r2SCAN predicts that Hg(Ga) (site 1 of 2) in AlGa2N3 (P63mc, no. 186) (1 in every 12 substituted) has a substitution energy E_sub of 5.6 eV.
LDA gives Li(Cd) in ordered Cd0.125Zn0.875S (P3m1, no. 156) (1 in every 4 substituted) (remark: doubtful: it includes the strain energy of another functional's geometry) a substitution energy E_sub of -0.4 eV.
MACE-MPA-0 (machine-learned potential) gives Mn(Mo) in MoTi (Pm-3m, no. 221) (1 in every 16 substituted) a substitution energy E_sub of -0.3 eV.
PET-MAD-S 1.6 (machine-learned potential) gives Sb substituting for Te (next to 3 Mo) in TiMoTe4 (P-6m2) (1 in 16) (remark: doubtful: it includes the strain energy of another functional's geometry) a substitution energy E_sub of 0.9 eV.
PET-OMAD-S (machine-learned potential) gives Zn(Sn) in GaSn (I-4m2, no. 119) (1 in every 16 substituted) a substitution energy E_sub of 0.4 eV.
PET-OMat-S (machine-learned potential) gives Sb(Sn) (next to 3 Ge and 1 Si) in ordered Sn0.25Ge0.625Si0.125 (P3m1, no. 156) (1 in every 8 substituted) a substitution energy E_sub of 0.2 eV.
PET-OMat-S (machine-learned potential) gives Pt(Cu) in Al3Cu2 (P-3m1, no. 164) (1 in every 12 substituted) a substitution energy E_sub of -2.2 eV.
LAK gives S(B) in α-molybdenum diboride (1 in every 16 substituted) a substitution energy E_sub of 3.0 eV.
PBE+D3(BJ) predicts that Fe substituting for Ga (site 2 of 3) in InGa3Se4 (P3m1) (1 in 12) has a substitution energy E_sub of 1.8 eV.
PET-OMat-S (machine-learned potential) gives Hf(Zr) (site 3 of 3) in N3TiZr2 (P2/m, no. 10) (1 in every 8 substituted) a substitution energy E_sub of 0.0 eV.
PBEsol gives Mg(Cu) (12-fold site) in Cu2Sb (dicopper antimonide) (P4/nmm, no. 129) (1 in every 16 substituted) a substitution energy E_sub of 0.1 eV.
PBEsol gives Ga(Ge) in CGeSi6 (R3, no. 146) (1 in every 4 substituted) (remark: doubtful: it includes the strain energy of another functional's geometry) a substitution energy E_sub of -0.1 eV.